Simulation summary

| Crystal | Symmetry | Case | Method | Remark | Result |
|---|---|---|---|---|---|
| Ca3PtZn8 | R-3m | neutral Ca vacancy (20-fold site), 48-atom cell, from the pure elements | r²SCAN | - | formation energy 2.26 eV |
| cubic MgPd2Cu | Fm-3m | (110) surface plane, 6.4 Å slab | r2SCAN+SOC | - | work function 4.40 eV |
| La3Pt4Ge2Si2 | Immm | - | PBEsol | - | volume 20.1 Å³/atom |
| cubic Mg2ZrRh | F-43m | magnesium-site tin (Sn(Mg)) (next to 4 Mg and 4 Zr), 1/16 substitution | optB88-vdW | doubtful: it includes the strain energy of another functional's geometry | substitution energy -0.84 eV |
| tetragonal SrZrPd2 | P4/mmm | (110) surface plane, 7.2 Å slab | LDA | doubtful | density of states within about 0.2 eV of the Fermi level 0.625 states/eV per atom |
| Ir3Si2 | P-3m1 | Cu substituting for Ir (11-fold site), 1 in 18 | PBEsol | - | substitution energy 1.47 eV |
| tetragonal MgIn2Ga9 | P4/mmm | neutral gallium vacancy defect (Vac(Ga)) (site 1 of 4), 24-atom host supercell, chemical potentials taken from the elemental phases | PET-OMAD-S (machine-learned potential) | - | formation energy 0.38 eV |
| monoclinic Ga2Si2O7 | C2/m | - | r²SCAN | doubtful | hole mass (harmonic mean over directions) 1.598 m_e |
| orthorhombic ZrTiAs2Te2 | Imm2 | - | r²SCAN | - | density of states within about 0.4 eV of the Fermi level 0.215 states/eV per atom |
| tetragonal Ta3Nb4Fe | P4/mmm | niobium-site molybdenum (Mo(Nb)) (14-fold site), 1/16 substitution | PBEsol | - | density of states within about 0.4 eV of the Fermi level 1.081 states/eV per atom; spin polarisation near the Fermi level 4.40 %; net spin moment of the cell 2.296 μB; largest spin moment on one atom 1.131 μB |
| Pt2Pd9Ag | P4/mmm | neutral Ag-on-Pd antisite (site 4 of 4), 24-atom cell | r2SCAN+rVV10 | - | density of states within about 0.4 eV of the Fermi level 1.347 states/eV per atom |
| LaIrGe | - | (001) film, about 10 Å thick (on the ordered crystal's own axes), with Y for the outermost La | MS1 | - | computed band gap 0.00 eV |
| monoclinic NbWMo | C2/m | (110) surface plane, 7.8 Å slab | r²SCAN | - | density of states within about 0.2 eV of the Fermi level 0.823 states/eV per atom |
| tetragonal Ti4Pd4Au3 | I4/mmm | - | r²SCAN | - | volume 16.0 Å³/atom |
| trigonal InAl3N2As2 | P3m1 | (11-20) surface plane, 5.5 Å slab | HSE12s | doubtful: this k-mesh is coarse for a metal | ionization potential 5.51 eV |
| orthorhombic Sr2Pt4Zn3Ga | C222 | platinum-site manganese (Mn(Pt)) (site 1 of 3), 1/12 substitution | PBEsol | - | density of states within about 0.4 eV of the Fermi level 0.420 states/eV per atom; spin polarisation near the Fermi level -11.90 %; net spin moment of the cell 3.576 μB; largest spin moment on one atom 3.641 μB |